Crystal & Case & Method & Remark & Result \\
\hline
amorphous In-Ga-Zn oxide (In:Ga:Zn = 2:3:1) & Ga atom (bonded to 4 O at 1.81 to 1.91 Å), defect-free, quenched sample 1 & HSE06 on r²SCAN geometries & such values missed their lab check; a learned potential made the glass; the sign means little, as η is near 1 & ⁷¹Ga QCC (C_Q) -10.1 MHz \\
InGaZnO4 in the amorphous phase & Ga atom (bonded to 4 O; 2.86 Å from the defect) at interstitial H (charge +1; as a hydroxyl; nearest metals Ga at 2.5 Å, Ga at 2.6 Å, In at 2.6 Å, Ga at 2.9 Å and Zn at 3.1 Å) & r2SCAN & such values missed their lab check; a learned potential made the glass & ⁷¹Ga QCC (C_Q) -10.8 MHz; quadrupolar asymmetry parameter ηQ 0.59 \\
a-Ga-Zn-O (cation ratio Ga:Zn = 1:1) & Ga atom (bonded to 5 O at 1.89 to 2.01 Å), no defects, quench #2 & r²SCAN with semicore states & such values missed their lab check; a learned potential made the glass & ⁷¹Ga QCC (C_Q) 25.1 MHz \\
amorphous indium gallium zinc oxide with an atomic ratio of In:Ga:Zn = 1:3:2 & Ga atom (bonded to 4 O; 3.85 Å from the defect) at an O vacancy holding two H (charge +2; as one H on metal and a hydroxyl; the missing O was bonded to 1 Ga and 3 Zn; nearest metals Ga at 1.7 Å, Zn at 2.1 Å, Zn at 2.2 Å, Zn at 2.7 Å and Ga at 3.0 Å) & r2SCAN & such values missed their lab check; a learned potential made the glass; includes a lasting rearrangement of the glass & ⁷¹Ga QCC (C_Q) -15.3 MHz; quadrupolar asymmetry parameter ηQ 0.83 \\
amorphous indium gallium zinc oxide with an atomic ratio of In:Ga:Zn = 1:2:1 & Ga atom (bonded to 4 O; 2.77 Å from the defect) at interstitial H (charge +1; as a hydroxyl; nearest metals Zn at 2.4 Å, Ga at 2.4 Å, In at 2.4 Å, Ga at 2.8 Å and In at 2.8 Å) & HSE06 on r²SCAN geometries & such values missed their lab check; a learned potential made the glass & ⁷¹Ga QCC (C_Q) -12.4 MHz \\
a-In-Ga-O (cation ratio In:Ga = 1:1) & Ga atom (bonded to 5 O; 3.61 Å from the defect) at interstitial H (charge -1; as H on metal; nearest metals Ga at 1.6 Å, Ga at 2.0 Å, Ga at 2.8 Å, In at 3.2 Å and In at 3.2 Å) & HSE06 on r²SCAN geometries & such values missed their lab check; a learned potential made the glass; usually not the lowest form at this charge & ⁷¹Ga QCC (C_Q) 16.3 MHz \\
amorphous In-Ga-Zn oxide (In:Ga:Zn = 1:3:6) & Ga atom (bonded to 4 O; 2.76 Å from the defect) at an O vacancy holding one H (charge -1; as H on metal; the missing O was bonded to 2 Ga and 1 Zn; nearest metals Ga at 1.8 Å, Zn at 2.0 Å, Ga at 2.4 Å, Zn at 2.5 Å and Zn at 3.1 Å) & LAK on r²SCAN geometries & such values missed their lab check; a learned potential made the glass; it may ionize in a larger cell; metals trap two of the electrons, and in HSE06 such forms are almost never as stable as charge +1 & ⁷¹Ga QCC (C_Q) -15.5 MHz \\
a-In-Ga-O (cation ratio In:Ga = 1:2) & Ga atom (bonded to 5 O; 3.80 Å from the defect) at an O vacancy holding one H (charge -1; as H on metal; the missing O was bonded to 4 Ga; nearest metals Ga at 1.7 Å, Ga at 2.0 Å, Ga at 2.2 Å, Ga at 2.2 Å and Ga at 3.3 Å) & LAK on r²SCAN geometries & such values missed their lab check; a learned potential made the glass; it may ionize in a larger cell; metals trap two of the electrons, and in HSE06 such forms are almost never as stable as charge +1 & ⁷¹Ga QCC (C_Q) -12.1 MHz \\
amorphous indium gallium zinc oxide with an atomic ratio of In:Ga:Zn = 3:1:1 & Ga atom (bonded to 4 O at 1.79 to 1.90 Å) (the lower in coupling of 2 such), no defects, quench #4 & HSE06 on r²SCAN geometries & such values missed their lab check; a learned potential made the glass & ⁷¹Ga QCC (C_Q) 18.3 MHz \\
amorphous indium gallium zinc oxide with an atomic ratio of In:Ga:Zn = 3:1:2 & Ga atom (bonded to 5 O at 1.86 to 2.06 Å), no defects, quench #3 & LAK on r²SCAN geometries & such values missed their lab check; a learned potential made the glass & ⁷¹Ga QCC (C_Q) -17.6 MHz \\
amorphous indium gallium zinc oxide with an atomic ratio of In:Ga:Zn = 2:2:1 & Ga atom (bonded to 4 O; 3.68 Å from the defect) at interstitial H (charge -1; as H on metal; nearest metals In at 1.9 Å, In at 2.0 Å, In at 2.8 Å, In at 3.1 Å and In at 3.4 Å) & LAK on r²SCAN geometries & such values missed their lab check; a learned potential made the glass; usually not the lowest form at this charge & ⁷¹Ga QCC (C_Q) 15.6 MHz \\
amorphous In-Ga-Zn oxide (In:Ga:Zn = 3:2:1) & Ga atom (neighbours O at 1.77, 1.85, 1.87 and 1.89 Å; nearest metal Zn at 2.78 Å; 3.78 Å from the defect) at interstitial H (charge +1; as a hydroxyl; nearest metals In at 2.4 Å, In at 2.6 Å, Ga at 2.6 Å, Ga at 2.6 Å and Zn at 2.7 Å) & LAK on r²SCAN geometries & such values missed their lab check; a learned potential made the glass & ⁷¹Ga QCC (C_Q) -28.8 MHz; quadrupolar asymmetry parameter ηQ 0.23 \\